Computed values

* InGaZnO$_{4}$ (amorphous, quench rate = 3 K/ps), O atom (bonded to 1 In and 2 Ga; 3.10 Å from the defect) at an O vacancy holding one H (charge +1; as H on metal; the missing O was bonded to 2 In and 1 Zn; nearest metals Zn at 1.8 Å, In at 2.1 Å, In at 2.1 Å, Ga at 3.3 Å and Zn at 3.5 Å): r2SCAN (remark: such values missed their lab check; a learned potential made the glass) quadrupole coupling C_Q of ¹⁷O 5.49 MHz, field-gradient asymmetry η 0.61